DFT results

Formula  Space group  Method  CBM effective mass [m0]
MgCu2SiSe2Te2  C2  r²SCAN  0.16